Calculated properties

## SiO2 on Si(001), Si dangling bond (backed by three Si, a model of the Pb1 centre) with added NH2 near the interface, 0.7 Å into the Si from interface 2
r²SCAN results
remark: one site in one model; shallow levels aren't counted; a lower structure may be missing
equilibrium charge state for any Fermi level position in the Si gap: 0.00 e

## Si dangling bond (backed by two Si and one O) with added Cl near the interface of La-doped HfO2/SiO2 on Si(001), distance from interface 4 0.4 Å, within Si, underside (001) face adjoining SiO$_2$
HISS results
remark: one site in one model; shallow levels aren't counted; a lower structure may be missing
equilibrium charge state for any Fermi level position in the Si gap: 0.00 e